DFT results

PBEsol run on Ag3Ti [Pm-3m, no. 221], hafnium replacing titanium, 12.5% Hf finished: density of states within about 0.4 eV of the Fermi energy = 1.143 states/eV per atom, spin polarisation in the vicinity of the Fermi level = 41.40 %, total spin moment ms of the cell = 15.23 μ_B, largest on-site spin moment = 1.309 μ_B
PBEsol run on ordered Hf0.5Zr0.5SiO4 [I-4m2, no. 119], antimony replacing silicon (site 2 of 2), 1 in 6 finished: lattice parameter a = 6.608 angstrom, c-axis length = 6.099 angstrom, mean distance between the dopant and its 4 nearest neighbours = 1.942 angstrom, volume change per atom = 2.650 %
RPBE run on HfO8Si2Sn [I-4m2, no. 119], neutral vacant silicon site (site 2 of 2), 36-atom cell finished: total spin moment ms of the cell = 4 μ_B, largest on-site spin moment = 0.803 μ_B
r2SCAN+D3(BJ)-ATM run on CIn2O [R3m, no. 160] (remark: doubtful) finished: Fermi-surface average of vF = 3.764 10⁵ m/s
r2SCAN+rVV10 run on CrN (chromium nitride) [P-6m2, no. 187], (11-20) surface plane, 5.4 Å film finished: vacuum work function = 4.7 eV
Tersoff (force field) run on ordered Si0.125Ge0.875 [P-43m, no. 215] finished: volume per atom = 22 A^3/atom
PBE+D3(BJ) run on NbS6W2 [Cm, no. 8], sheet, 2 layers finished: density of states within about 0.2 eV of the Fermi energy = 0.365 states/eV per atom
PBEsol run on aragonite-type lanthanum borate finished: formation energy from the elements = -3.2 eV per atom
AM05 run on ordered InP0.8As0.2 [R3m, no. 160] (remark: doubtful: it includes the strain energy of another functional's geometry) finished: formation energy from the elements = -0.2 eV per atom
PBE run on ordered Sc0.5In0.5N [R-3m, no. 166], neutral vacant nitrogen site (next to 6 Sc), 32-atom cell finished: mean outward relaxation of the nearest neighbours around the defect = 0.072 angstrom, displacement d_max of the most displaced host atom = 0.072 angstrom
PBEsol run on IrO4Sn(110) surface [I41md, no. 109], 4.6 Å film finished: density of states within about 0.2 eV of the Fermi energy = 0.781 states/eV per atom
PBE0+D3(BJ)-ATM run on CdInO4Sc(11-20) surface [R3m, no. 160], 5.1 Å film finished: electron affinity = 2.9 eV
PBE+D3(BJ) run on Nb2O3PdS3 [Cm, no. 8], neutral vacant oxygen site (site 2 of 3), 27-atom cell, from the pure elements finished: formation energy = 2.9 eV
PBEsol run on TiHfCN [R3m], (11-20) surface, 7.8 Å film finished: density of states within about 0.2 eV of the Fermi energy = 0.289 states/eV per atom
r²SCAN run on Al6As5P(010) surface [Cm, no. 8], 6.0 Å film finished: E_vac − E_VBM = 5.7 eV
PBEsol run on CoNiCdGe [P4mm] finished: lattice parameter a = 2.845 angstrom, c-axis length = 6.518 angstrom, crystal density = 9.529 g/cm³, mean distance to the closest neighbouring atom = 2.499 angstrom, shortest nearest-neighbor distance = 2.386 angstrom
PBE run on MgAl2 [P-3m1] finished: volume per atom = 18 A^3/atom
PBE run on TaW2 [Fmmm, no. 69] (remark: doubtful: it includes the strain energy of another functional's geometry) finished: formation energy from the elements = 0.0 eV per atom
rSCAN run on CuHfInO4 [Imma, no. 74] finished: direction-averaged hole mass mh (harmonic mean) = 2.069 m_0
PET-OMat-S (machine-learned potential) run on ordered MoSeTe0.25S0.75 [Cm, no. 8], neutral vacant sulfur site (site 3 of 3), 24-atom cell, from the pure elements (remark: doubtful: it includes the strain energy of another functional's geometry) finished: formation energy = 2.9 eV
WC run on gamma-MoC [P-6m2] finished: density of states within about 0.2 eV of the Fermi energy = 0.210 states/eV per atom, Fermi-surface average of vF = 5.671 10⁵ m/s
LDA run on zinc-blende cadmium sulfide(110) surface [F-43m, no. 216], 10.5 Å film finished: E_vac − E_VBM = 6.2 eV; vs expt.: CdS (phase not stated): ionisation energy = 6.7 eV (single crystal, (110) face, 1x1 surface)
PBEsol run on Hf2CSn MAX phase [P63/mmc], Sb substituting for Sn, 1 in 8 finished: density of states within about 0.4 eV of the Fermi energy = 0.351 states/eV per atom
PET-OMAD-S (machine-learned potential) run on α-cristobalite silica(100) surface [P41212, no. 92], 7.6 Å film finished: surface energy = 0.5 J/m2; vs expt.: SiO2 (phase not stated): mean surface energy = 0.3 J/m²
SevenNet-0+D3(BJ) (machine-learned potential) run on In2O8SbTa [Cm, no. 8] finished: volume per atom = 13 A^3/atom
r²SCAN run on MnPd4Zn(010) surface [P21/m, no. 11], 6.2 Å film (remark: not the ground state; doubtful) finished: spin polarisation in the vicinity of the Fermi level = -0.72 %
PET-OMAD-S (machine-learned potential) run on HgZnSe2 [P3m1], (11-20) surface, 6.2 Å film finished: surface energy = 0.2 J/m2
PBEsol run on GeIrNi [P4/nmm, no. 129], cobalt replacing nickel, 12.5% Co finished: lattice parameter a = 3.595 angstrom, c-axis length = 6.062 angstrom, mean distance between the dopant and its 12 nearest neighbours = 2.556 angstrom, volume change per atom = 0.052 %
PBE run on ordered Zr0.5Ti0.5O2 [I41/amd, no. 141] finished: low-frequency dielectric constant = 26; vs expt.: Zr0.5Ti0.5O2 (disordered (high-temperature form), Pbcn): static permittivity = 42.4 (ceramic, at 8.3 GHz, 94% dense, quenched, cation-disordered)
PBEsol run on MoSiC2 [P-4m2], Ga substituting for Mo, 1 in 8 finished: substitutional energy = -0.9 eV
PBE run on cubic dititanium carbide(001) surface, 4.3 Å film finished: theoretical band gap = 0.0 eV
rev-vdW-DF2 run on ordered CoBr2.5Cl0.5 [Amm2, no. 38] finished: formation energy from the elements = -0.6 eV per atom